amorphous InGaZnO4 (cooled at 270 K/ps), O atom (bonded to 2 In and 1 Ga; to 3 In without the defect; 3.06 Å from the defect) at an O vacancy holding one H (charge -1; as H on metal; the missing O was bonded to 2 In, 1 Ga and 1 Zn; nearest metals Ga at 1.8 Å, Zn at 1.9 Å, In at 2.3 Å, In at 3.5 Å and In at 3.6 Å) / DFT-r2SCAN (remark: not checked against measurements; a learned potential made the glass; metals trap two of the electrons, and in HSE06 such forms are almost never as stable as charge +1; includes a lasting rearrangement of the glass; without the cell's charged background, about 0.2 eV higher per unit of positive charge; with the core hole its sign may differ) / initial-state ΔBE(O 1s) vs. the O mean in the defect-free film -0.57 eV / change in the atom's initial-state O 1s binding energy on introducing the defect -0.17 eV